| compound | system | functional | remark | saddle-point energy relative to the separated-reactant asymptote [eV] |
|---|---|---|---|---|
| a-SiO2 with 4.1 F atoms/nm² | etch step (*O)SiF3 + HF(g) + NH3(g) → *OH + NH3(g) + SiF4(g) (HF breaking the last Si-O back bond, with NH3 as the proton's relay; once the site has reacted with 1 HF), at the Si that starts bonded to F at 1.56, F at 1.57, F at 1.57 and O at 1.61 Å, whose 1.61 Å bond breaks, 1.45 nm² cell | r2SCAN+rVV10 | this method missed its lab check on barriers; a barrierless path may exist; a higher saddle may lie on the way; one patch of a glass that a learned potential made; one site of one small amorphous model; the saddle covers only a later part of the step; the surface is metastable, as it has a lower form | -1.26 |